Simulation summary

Q: What does PBEsol+DMFT give for ZrCoGa (space group P-62m, hexagonal)?
A: The maximum PM-phase persistent d-shell moment is 0.255 μ_B, the largest unscreened (instantaneous) d-shell local moment is 1.441 μ_B and the mass enhancement factor is 1.265.

Task: estimate the PBEsol+DMFT result for TiCoSi (space group Pnma, orthorhombic).
Answer: maximum PM-phase persistent d-shell moment 0.147 μ_B, largest unscreened (instantaneous) d-shell local moment 1.615 μ_B and mass enhancement factor 1.249

Q: What does PBEsol+DMFT give for Hf2Zr2MoC5 (space group R3m, rhombohedral)?
A: The maximum PM-phase persistent d-shell moment is 0.112 μ_B and the largest unscreened (instantaneous) d-shell local moment is 1.746 μ_B.

Task: estimate the PBEsol+DMFT result for Ba2CuO3 (space group Immm).
Answer: maximum PM-phase persistent d-shell moment 0.055 μ_B and largest unscreened (instantaneous) d-shell local moment 0.688 μ_B

Task: estimate the PBEsol+DMFT result for the (11-20) TiVC surface (space group R3m, rhombohedral) (4.5-Å-thick slab).
Answer: maximum PM-phase persistent d-shell moment 0.233 μ_B, largest unscreened (instantaneous) d-shell local moment 1.807 μ_B and mass enhancement factor 1.228

Q: What does PBEsol+DMFT give for an aluminum atom occupying a tin lattice site in CoPt9Sn2 (space group P4/mmm, tetragonal) (1-in-4 replacement) (remark: not the ground state)?
A: The maximum PM-phase persistent d-shell moment is 1.906 μ_B and the largest unscreened (instantaneous) d-shell local moment is 2.073 μ_B.

Q: What does PBEsol+DMFT give for a thin (110)-oriented layer of Fe2PtAu (~8 Å thick)?
A: The maximum PM-phase persistent d-shell moment is 2.870 μ_B and the largest unscreened (instantaneous) d-shell local moment is 2.978 μ_B.

Task: estimate the PBEsol+DMFT result for the (110) surface of TiMn2Sb (space group Fm-3m) (8.5 Å film).
Answer: maximum PM-phase persistent d-shell moment 2.171 μ_B and largest unscreened (instantaneous) d-shell local moment 2.755 μ_B

Q: What does PBEsol+DMFT give for IrCo6Ni (space group P-6m2, hexagonal)?
A: The maximum PM-phase persistent d-shell moment is 0.742 μ_B and the largest unscreened (instantaneous) d-shell local moment is 1.618 μ_B.

Task: estimate the PBEsol+DMFT result for Mg6MnGa2 (space group P-62m) (remark: not the ground state).
Answer: maximum PM-phase persistent d-shell moment 3.445 μ_B and largest unscreened (instantaneous) d-shell local moment 3.563 μ_B

Task: estimate the PBEsol+DMFT result for the (110) CrFe2Al surface (space group P4/mmm, tetragonal) (3.9-Å-thick slab).
Answer: maximum PM-phase persistent d-shell moment 0.884 μ_B, largest unscreened (instantaneous) d-shell local moment 2.175 μ_B and mass enhancement factor 2.136

Task: estimate the PBEsol+DMFT result for the (001) Ti2NbGe6 surface (space group C222, orthorhombic) (6.7-Å-thick slab).
Answer: maximum PM-phase persistent d-shell moment 0.279 μ_B, largest unscreened (instantaneous) d-shell local moment 1.740 μ_B and mass enhancement factor 1.149

Task: estimate the PBEsol+DMFT result for PdNi2Sn4 (space group C2/m).
Answer: maximum PM-phase persistent d-shell moment 0.035 μ_B, largest unscreened (instantaneous) d-shell local moment 0.953 μ_B and mass enhancement factor 1.117

Task: estimate the PBEsol+DMFT result for Hf2WTiTe8 (space group C2/m, monoclinic).
Answer: maximum PM-phase persistent d-shell moment 0.101 μ_B, largest unscreened (instantaneous) d-shell local moment 1.566 μ_B and mass enhancement factor 1.028

Q: What does PBEsol+DMFT give for a thin (111)-oriented layer of Cs2MnBr6 (roughly 12 angstroms thick, using the ordered phase's crystallographic axes)?
A: The maximum PM-phase persistent d-shell moment is 3.372 μ_B and the largest unscreened (instantaneous) d-shell local moment is 3.579 μ_B.

Task: estimate the PBEsol+DMFT result for Li2PdZnO4 (space group P2/m, monoclinic).
Answer: maximum PM-phase persistent d-shell moment 0.014 μ_B and largest unscreened (instantaneous) d-shell local moment 1.098 μ_B

Task: estimate the PBEsol+DMFT result for the (0001) rhodium metal surface (space group R-3m, rhombohedral) (4.4-Å-thick slab).
Answer: maximum PM-phase persistent d-shell moment 0.219 μ_B, largest unscreened (instantaneous) d-shell local moment 1.345 μ_B and mass enhancement factor 1.327

Task: estimate the PBEsol+DMFT result for a manganese atom occupying a niobium lattice site in Nb2Pd9Sb (space group P4/mmm, tetragonal) (1-in-4 replacement).
Answer: maximum PM-phase persistent d-shell moment 4.179 μ_B and largest unscreened (instantaneous) d-shell local moment 4.243 μ_B

Task: estimate the PBEsol+DMFT result for a gallium atom occupying an iron lattice site in fct iron platinum (1-in-16 replacement).
Answer: maximum PM-phase persistent d-shell moment 2.752 μ_B and largest unscreened (instantaneous) d-shell local moment 2.933 μ_B

Task: estimate the PBEsol+DMFT result for neutral tantalum on the cobalt site in Ta4CoP (space group I422, tetragonal) (calculated in a cell of 24 atoms).
Answer: maximum PM-phase persistent d-shell moment 0.186 μ_B and largest unscreened (instantaneous) d-shell local moment 1.453 μ_B

Q: What does PBEsol+DMFT give for CrCo5Ga4 (space group P4/mmm, tetragonal)?
A: The maximum PM-phase persistent d-shell moment is 1.836 μ_B and the largest unscreened (instantaneous) d-shell local moment is 2.622 μ_B.

Task: estimate the PBEsol+DMFT result for Ba3CaRu4O12 (space group Amm2, orthorhombic).
Answer: maximum PM-phase persistent d-shell moment 1.072 μ_B, largest unscreened (instantaneous) d-shell local moment 1.793 μ_B and mass enhancement factor 2.240

Q: What does PBEsol+DMFT give for the (0001) surface of NbAu4 (space group R-3m) (11.9 Å film)?
A: The maximum PM-phase persistent d-shell moment is 0.131 μ_B, the largest unscreened (instantaneous) d-shell local moment is 1.754 μ_B and the mass enhancement factor is 1.081.

Q: What does PBEsol+DMFT give for the (11-20) surface of V2SnO6 (space group P-31m) (7.3 Å film)?
A: The maximum PM-phase persistent d-shell moment is 0.290 μ_B and the largest unscreened (instantaneous) d-shell local moment is 1.492 μ_B.

Q: What does PBEsol+DMFT give for a gallium atom occupying a cobalt lattice site (next to 12 Co) in Co7Al (space group Fm-3m, cubic) (1-in-28 replacement)?
A: The maximum PM-phase persistent d-shell moment is 0.706 μ_B and the largest unscreened (instantaneous) d-shell local moment is 1.622 μ_B.

Task: estimate the PBEsol+DMFT result for CrZn6 (space group I4/mmm, tetragonal).
Answer: maximum PM-phase persistent d-shell moment 1.358 μ_B and largest unscreened (instantaneous) d-shell local moment 2.398 μ_B

Q: What does PBEsol+DMFT give for a neutral Fe vacancy in FePt3 (space group I4/mmm) (32-atom cell)?
A: The maximum PM-phase persistent d-shell moment is 2.845 μ_B and the largest unscreened (instantaneous) d-shell local moment is 3.002 μ_B.

Q: What does PBEsol+DMFT give for a neutral oxygen self-interstitial in Zn2CrAl3O8 (space group R-3m, rhombohedral) (calculated in a cell of 28 atoms)?
A: The maximum PM-phase persistent d-shell moment is 2.922 μ_B and the largest unscreened (instantaneous) d-shell local moment is 3.062 μ_B.

Task: estimate the PBEsol+DMFT result for TaNb2W13 (space group Amm2).
Answer: maximum PM-phase persistent d-shell moment 0.026 μ_B, largest unscreened (instantaneous) d-shell local moment 1.701 μ_B and mass enhancement factor 1.010

Q: What does PBEsol+DMFT give for Nb5Mo (space group Cmmm, orthorhombic)?
A: The maximum PM-phase persistent d-shell moment is 0.132 μ_B, the largest unscreened (instantaneous) d-shell local moment is 1.748 μ_B and the mass enhancement factor is 1.105.

Task: estimate the PBEsol+DMFT result for a magnesium atom occupying a copper lattice site in T′-lanthanum cuprate (1-in-5 replacement).
Answer: maximum PM-phase persistent d-shell moment 0.150 μ_B and largest unscreened (instantaneous) d-shell local moment 0.758 μ_B

Q: What does PBEsol+DMFT give for MnCu2Ga3 (space group P4/mmm, tetragonal)?
A: The maximum PM-phase persistent d-shell moment is 2.618 μ_B and the largest unscreened (instantaneous) d-shell local moment is 3.013 μ_B.